First-principles data

surface reaction BH2Cl_ads → BHCl_ads + H_ads on single-crystal Mo(111)
functional: harmonic transition-state theory on RPBE//rev-vdW-DF2
remark: the barrier may be far too high, as the path may not begin at the reactant's lowest pose; a reactant or product has no intact minimum
log10 k_f(200 °C) in s⁻¹: 8.9
log10 k_f(300 °C) in s⁻¹: 9.6
log10 k_f(400 °C) in s⁻¹: 10.2

H2* + Cl* → HCl* + H* on Rh(211) predosed to 5.6 Cl per nm², 1.07 nm² cell
functional: harmonic transition-state theory on r2SCAN+rVV10//rev-vdW-DF2
remark: the same calculation in rev-vdW-DF2 missed its lab check on clean surfaces' barriers; the slab's lower magnetic state isn't used
log10 of the forward rate coefficient in s⁻¹ per surface site at 200 °C, for unit coverages of the reactants: 2.3
log10 of the forward rate coefficient in s⁻¹ per surface site at 300 °C, for unit coverages of the reactants: 4.2
log10 of the forward rate coefficient in s⁻¹ per surface site at 400 °C, for unit coverages of the reactants: 5.5
log10 of the backward rate constant in site⁻¹ s⁻¹ at 300 °C and unit coverages: 5.6